Calculated properties

bismuth(0001)/scandium nitride (100) | r²SCAN+rVV10 | shortest film–substrate distance 3.17 Å | interface dipole 0.42 eV